First-principles data

Within r2SCAN+rVV10, TlPuS2 (R-3m, #166) is found to have a mean electron effective mass of 11.00 m_e.
Ba2InO4 (I4/mmm, #139) was studied in r²SCAN, where its reflectance (450 nm) equals 13 %, its reflectance (550 nm) equals 9 %, its reflectance (633 nm) equals 19 % and its reflectance (650 nm) equals 20 %.